## (111)-oriented germanium in which every top surface atom carries one H atom, etch step (*Ge)Si(OH)3 + HF(g) + H2O(g) → *GeH + H2O(g) + SiF(OH)3(g) (HF breaking the last Si-Ge back bond, with H2O as the proton's relay), simulation cell of 1.25 nm²
HSE06-D3(BJ)//r2SCAN+rVV10 results
remark: its k-points omit Γ, so the gap may be too wide
computed band gap of the thin slab before the reaction step, including surface states: 1.82 eV
slab valence band maximum (VBM) including surface states, relative to vacuum, before reaction: -4.78 eV
slab conduction band minimum (CBM) including surface states, relative to vacuum, before reaction: -2.96 eV
computed Eg (thin slab with surface states, after the step, any gaseous product desorbed): 1.82 eV
highest occupied orbital energy ε_HOMO of the slab relative to E_vac (post-step, any volatile product removed): -4.87 eV
slab LUMO energy vs. vacuum after reaction, with any gas-phase product removed: -3.05 eV